Crystal, Symmetry, System, Functional, Remark, Result
Ni5As, Cmmm, -, WC, -, electronic DOS in a window of about ±0.2 eV centered on the Fermi energy 1.353 states/eV per atom; maximum spin magnetic moment on a single atom 0.001 Bohr magnetons
ordered Sn0.25Si0.75, Cmcm, ε_biax = -2.25% in the (100) plane, WC, -, electronic DOS in a window of about ±0.2 eV centered on the Fermi energy 0.210 states/eV per atom
Ag2RuSc3, P4/mmm, "under uniaxial strain of +2% in the [001] direction, other dimensions fixed", HSEsol, -, electronic DOS in a window of about ±0.2 eV centered on the Fermi energy 0.513 states/eV per atom; E_strain 3.134 meV per atom; uniaxial normal stress (compression negative) 2.844 GPa
SnAu4Pd, C2/m, "under biaxial strain of +2.25% in the (010) plane, other dimensions fixed", optB86b-vdW, -, electronic DOS in a window of about ±0.2 eV centered on the Fermi energy 0.367 states/eV per atom
NbCoRuSi2, I-4m2, on the lattice of NbCoNiSi2, HSE12, "doubtful: the cells may be in different spin or electronic states, so their differences needn't come from the stated change", electronic DOS in a window of about ±0.2 eV centered on the Fermi energy 0.338 states/eV per atom
Cu4ScMg, F-43m, "ε_[111] = +2%, uniaxial", PBEsol, -, electronic DOS in a window of about ±0.2 eV centered on the Fermi energy 0.536 states/eV per atom; E_strain 3.237 meV per atom; uniaxial normal stress (compression negative) 3.544 GPa
Nb4Ru, I4/m, -, optPBE-vdW, -, electronic DOS in a window of about ±0.2 eV centered on the Fermi energy 0.689 states/eV per atom
AuPt2Sn, P4/mmm, -, MVS, -, electronic DOS in a window of about ±0.2 eV centered on the Fermi energy 0.368 states/eV per atom; Fermi-surface average of vF 7.200 10⁵ m/s
PdSr2, I4/mcm, -, HSE06, -, electronic DOS in a window of about ±0.2 eV centered on the Fermi energy 0.376 states/eV per atom
AlWTi, Fmm2, -, HSE06, -, electronic DOS in a window of about ±0.2 eV centered on the Fermi energy 0.562 states/eV per atom
Hf3Si2, P4/mbm, "under biaxial strain of +1% in the (001) plane, other dimensions fixed", WC, -, electronic DOS in a window of about ±0.2 eV centered on the Fermi energy 0.735 states/eV per atom
Ni2ZrMg, Fm-3m, "[001], [110] shear strain component = +1.5%", vdW-DF2, -, electronic DOS in a window of about ±0.2 eV centered on the Fermi energy 0.744 states/eV per atom; Fermi-surface average of vF 4.368 10⁵ m/s; E_strain 0.693 meV per atom; tangential stress 0.884 GPa